Calculated properties

Within PET-OMAD-S (machine-learned potential), D022 VNi₃ ((001)-plane biaxial strain: +0.75%) is found to have a total energy per atom referenced to zero strain of 1.136 meV per atom and a ⟨σ∥⟩ (tension positive) of 2.245 GPa.
Within GGA-PBEsol, LaLuO3 (Pnma) (-1% uniaxial strain along [100]) is found to have a total energy per atom referenced to zero strain of 0.874 meV per atom and an applied uniaxial stress (σ > 0 for tension) of -1.940 GPa.